Formula	Space group	System	Method	Remark	Result
monoclinic Li2CdGeS3Se	Cm, no. 8	-	GGA-PBEsol	-	calculated smallest direct gap 1.870 eV
Co3Pt	I4/mmm	-	PBEsol+DMFT	-	largest lasting moment of a d shell in the paramagnet 0.898 μB; largest instantaneous moment of a d shell 1.673 μB; mass enhancement of the quasiparticles 2.350
cubic Laves phase HfW2	-	-	HISS	-	calculated band gap 0.00 eV
monoclinic ScSb3S3Te3	Pm, no. 6	-	r2SCAN0	-	calculated smallest direct gap 1.609 eV
tetragonal Pb2TiO3F2	P4/nmm, no. 129	-	HSE06 hybrid DFT	-	density 7.865 g/cm³; mean distance to the nearest neighbour 2.160 Å; lattice constant a 3.831 Å; lattice constant c 15.78 Å; mean distance from the Pb site to its first shell of neighbours 2.608 Å
rhombohedral Rb3TaSeTe3	R3m, no. 160	-	revM11	-	calculated smallest direct gap 6.383 eV
monoclinic CaCuO2	P2_1/m, no. 11	under 4 GPa	SevenNet-0 (machine-learned potential)	-	volume 12.3 Å³/atom
CaCrO4	Imma	-	r2SCANh	-	onset of strong absorption (10 per μm) 3.706 eV; reflectance at 589 nm 14.08 %; refractive index at 589 nm 2.201; extinction coefficient at 589 nm 0.000; refractive index at 193 nm 1.741; extinction coefficient at 193 nm 1.114
tetragonal LaAg2Cd2	I4/mmm, no. 139	-	GGA-PBEsol	-	calculated band gap 0.00 eV
NiCoGe	I4mm	-	GGA-PBEsol	doubtful	density of states within about 0.2 eV of the Fermi level 0.937 states/eV per atom; largest spin moment on one atom 0.353 μB
rhombohedral Ga4BP5	R3m, no. 160	under 9 GPa	GFN1-xTB (tight binding)	-	volume 18.7 Å³/atom
tetragonal Sr2HfNiO6	P4/mmm, no. 123	ε_biax = -0.75% in the (110) plane	PET-OMat-S (machine-learned potential)	-	volume 12.9 Å³/atom
tetragonal PtNiAl2	P4/mmm, no. 123	-	r2SCAN meta-GGA	-	density 9.777 g/cm³; mean distance to the nearest neighbour 2.539 Å; lattice constant a 2.973 Å; lattice constant c 5.912 Å; shortest distance from Pt to another atom 2.638 Å
orthorhombic MnGeS3	Cmcm, no. 63	-	LDA+U	-	density of states within about 0.2 eV of the Fermi level 0.443 states/eV per atom; spin polarisation near the Fermi level 44.30 %; largest spin moment on one atom 4.027 μB
Fe11Si	Cmmm	at 6 GPa	r2SCAN meta-GGA	-	longest distance from Fe to its first shell of neighbours 2.460 Å; change in volume -3.051 %
VPt4Ge3	I4/mmm	on the lattice of VRu4Ge3	GGA-PBEsol	doubtful	magnetocrystalline anisotropy (positive for an easy axis) 0.033 meV/atom
orthorhombic BeMg3SeTe3	Amm2, no. 38	-	MACE-MPA-0+D3(BJ) (machine-learned potential)	-	formation energy -0.77 eV/atom
monoclinic NbSn2S6	C2/m, no. 12	in the unit cell of VSn2S6	HSE06+D3(BJ)	-	density of states within about 0.2 eV of the Fermi level 0.158 states/eV per atom
triclinic C8H6O4	P-1, no. 2	under 4 GPa	PBEsol0	-	calculated band gap 4.10 eV
monoclinic Lu3ScHfN4	Cm, no. 8	[010]–[100] shear strain: +3%	r2SCAN meta-GGA	-	density of states within about 0.2 eV of the Fermi level 0.312 states/eV per atom; energy relative to the unstrained cell 4.264 meV/atom; shear stress 3.173 GPa
HfCoGe	Pnma	+1.2% biaxial strain in the (001) plane	GGA-PBEsol	-	energy relative to the unstrained cell 3.420 meV/atom; mean in-plane stress, positive in tension 3.030 GPa
orthorhombic ZrMoSi	Pnma, no. 62	+2% equibiaxial strain in (100), other strain components zero	r2SCAN meta-GGA	-	mean distance to the nearest neighbour 2.634 Å; shortest distance from Zr to its first shell of neighbours 2.778 Å; longest distance from Zr to its first shell of neighbours 3.146 Å
Hf2Ir2Co2GaAl	P-4m2	-1.6% biaxial strain in the (001) plane	PBEsol+DMFT	-	largest lasting moment of a d shell in the paramagnet 0.670 μB; largest instantaneous moment of a d shell 1.504 μB; mass enhancement of the quasiparticles 2.128
cubic PtLi7	Fm-3m, no. 225	-	GGA-PBEsol	-	volume 15.1 Å³/atom